{"compound": "ZrCr3Mo3P4", "space_group": "P-6m2", "method": "PBEsol+SOC", "total magnetic moment per atom [μB/atom]": 0.12}
{"compound": "Ag2HgSnSTe3", "space_group": "Cm, monoclinic", "system": "tin-site lead (Pb_Sn), 1 in 4", "method": "LDA", "remark": "doubtful: it includes the strain energy of another functional's geometry", "substitution energy [eV]": 0.40}
{"compound": "Zr4PdAu", "space_group": "P4/mmm", "method": "r²SCAN", "volume per atom [Å3/atom]": 20.6}
{"compound": "Ca2CuGe2", "space_group": "C2/m, monoclinic", "system": "calcium-site tantalum (Ta_Ca) (11-fold site), 1 in 12", "method": "BEEF-vdW", "density of electronic states g(E) within roughly 0.4 eV on either side of the Fermi level [states/eV per atom]": 0.332}
{"compound": "LaCu2SnSb", "space_group": "Cmme, orthorhombic", "system": "copper-site zinc (Zn_Cu) (5-fold site), 1 in 12", "method": "SG4", "density of electronic states g(E) within roughly 0.4 eV on either side of the Fermi level [states/eV per atom]": 0.266}
{"compound": "Ca3Sn5", "space_group": "Cmcm, orthorhombic", "method": "LDA", "remark": "doubtful: it includes the strain energy of another functional's geometry", "ΔE_f [eV per atom]": -0.60}
{"compound": "Mg3Y3Zn2Al (10-10) surface", "space_group": "P-62m, hexagonal", "system": "6.6 Å film", "method": "HSE06", "calculated energy gap [eV]": 0.00}
{"compound": "V2W4CN5", "space_group": "P3m1, trigonal", "method": "PBEsol", "density of electronic states g(E) within roughly 0.4 eV on either side of the Fermi level [states/eV per atom]": 0.356, "Voigt–Reuss–Hill shear modulus [GPa]": 233.4, "aggregate Young's modulus Y (VRH) [GPa]": 582.1, "stiffness matrix element C11 [GPa]": 707.7, "stiffness matrix element C12 [GPa]": 192.6, "stiffness matrix element C13 [GPa]": 208.4}
{"compound": "Al3BAs2P2", "space_group": "Cm", "method": "GAM", "ΔE_f [eV per atom]": 0.17}
{"compound": "hexagonal magnesium diboride (10-11) surface", "system": "12.7 Å film", "method": "SevenNet-l3i5 (machine-learned potential)", "surface energy [J m-2]": 1.57}
{"compound": "Sr2Mg2Zn3CuSi4", "space_group": "Cm", "method": "AM05", "remark": "doubtful: it includes the strain energy of another functional's geometry", "mixing energy relative to SrMgZn2Si2 and SrMgCu2Si2 in the P-3m1 structure [meV atom⁻¹]": -1.536}
{"compound": "Ti3MoGe8", "space_group": "Pm", "method": "r²SCAN", "589 nm reflectivity [%]": 47.77, "n at 589 nm": 3.981, "imaginary refractive index (589 nm)": 2.383, "n at 193 nm": 1.343, "imaginary refractive index (193 nm)": 2.957}
{"compound": "SnPS3", "space_group": "P21/c", "method": "HSE06", "calculated largest E_g near the Fermi energy [eV]": 2.443, "calculated E_gap (HOMO-LUMO) [eV]": 2.443}
{"compound": "MnIr3", "space_group": "P63/mmc", "method": "PBEsol", "remark": "not the ground state", "volume per atom [Å3/atom]": 13.3}
{"compound": "RbKS", "space_group": "Pnma", "method": "rev-vdW-DF2", "calculated largest E_g near the Fermi energy [eV]": 2.138, "calculated E_gap (HOMO-LUMO) [eV]": 2.138}
{"compound": "Mg5Zr4", "system": "slab cut parallel to the (101) plane, about 8 Å thick ({103} on the underlying tetragonal axes), with Zn for the outermost Mg", "method": "HSE06", "WF [eV]": 3.64}